Calculated properties

Task: estimate the r2SCAN+U result for LaAc3Fe4O12 (Pm).
Answer: calculated density 8.15 g cm⁻³

Task: estimate the r²SCAN result for Ir$_{2}$OsV$_{2}$Ta$_{3}$ (Pmm2, no. 25).
Answer: calculated density 16.37 g cm⁻³, E$_{compound}$ − E$_{competing}$ phases 71 meV atom⁻¹, E$_{coh}$ 7.40 eV per atom and density of states at the Fermi level 0.57 per eV per atom

Q: What does GGA-PBEsol give for ScUO4 (R-3m)?
A: The calculated density is 8.34 g cm⁻³ and the density of states at the Fermi level is 0.50 per eV per atom.

As measured, Cu2SiTe3 (cubic) has a density of 5.47 g/cm³ (possibly tetragonal).
Task: estimate the r²SCAN result for Cu$_{2}$SiTe$_{3}$ (Cc, no. 9).
Answer: calculated density 5.73 g cm⁻³, E$_{compound}$ − E$_{competing}$ phases 19 meV atom⁻¹ and E$_{coh}$ 3.32 eV per atom

Experimentally, FeCl3 (R-3) has a cohesive energy of 1180.8 kJ/mol, or 3.0595 eV per atom (298.15 K, atomisation enthalpy at 298 K). Experimentally, FeCl3 (hexagonal, R-3) has a density of 2.9 g/cm³ (298 K).
Q: What does r2SCAN+rVV10 give for FeCl$_{3}$ (P6$_{3}$/mcm, no. 193)?
A: The calculated density is 2.86 g cm⁻³, the E$_{compound}$ − E$_{competing}$ phases is 56 meV atom⁻¹ and the E$_{coh}$ is 3.31 eV per atom.

Task: estimate the r2SCAN+U result for NiMnFeO4 (Imma).
Answer: calculated density 5.30 g cm⁻³ and E$_{compound}$ − E$_{competing}$ phases 21 meV atom⁻¹

Task: estimate the r2SCAN+D4 result for Si$_{5}$H$_{8}$Cl$_{4}$ (I-4, no. 82).
Answer: calculated density 1.66 g cm⁻³ and E$_{compound}$ − E$_{competing}$ phases 28 meV atom⁻¹

Task: estimate the r2SCAN+D4 result for C$_{3}$H$_{3}$PN$_{2}$ (Cm, no. 8).
Answer: calculated density 1.34 g cm⁻³ and E$_{compound}$ − E$_{competing}$ phases 506 meV atom⁻¹

Q: What does GGA-PBE give for Ba3LaTe5 (P63/mcm)?
A: The calculated density is 5.82 g cm⁻³, the E$_{compound}$ − E$_{competing}$ phases is 87 meV atom⁻¹, the E$_{coh}$ is 4.03 eV per atom and the density of states at the Fermi level is 0.11 per eV per atom.

Q: What does r²SCAN give for L21 Co$_{2}$ScSi?
A: The calculated density is 6.34 g cm⁻³, the E$_{coh}$ is 5.07 eV per atom and the density of states at the Fermi level is 0.225 per eV per atom.

Task: estimate the r²SCAN result for GaInBa (P6$_{3}$mc, no. 186).
Answer: calculated density 5.85 g cm⁻³, E$_{compound}$ − E$_{competing}$ phases 75 meV atom⁻¹, E$_{coh}$ 2.97 eV per atom and density of states at the Fermi level 0.05 per eV per atom

Q: What does r2SCAN+U give for Na5Co3O8 (P1)?
A: The calculated density is 4.16 g cm⁻³ and the E$_{compound}$ − E$_{competing}$ phases is 105 meV atom⁻¹.